Hafnium atoms randomly occupying silicon lattice sites in NiSi (Pnma) (3.1 per 100 lattice sites, or 6% of the Si sites, atoms at rest, averaged over directions) was studied in r²SCAN + Kubo-Greenwood on PBEsol geometries (remark: over 15% unsure, as the sampled cells differ; many defects may have changed form on relaxing), where its electrical resistivity in the T → 0 limit equals 63.6 μΩ·cm and its residual electrical resistivity normalized by defect concentration equals 20 μΩ cm per % of sites.
Fluorine atoms randomly occupying molybdenum lattice sites in Mo (Im$\bar{3}$m) (6.0 per 100 lattice sites, atoms at rest, averaged over directions) was studied in LDA + Kubo-Greenwood on PBEsol geometries (remark: many defects may have changed form on relaxing), where its electrical resistivity in the T → 0 limit equals 48.3 μΩ·cm and its residual electrical resistivity normalized by defect concentration equals 8.0 μΩ cm per % of sites.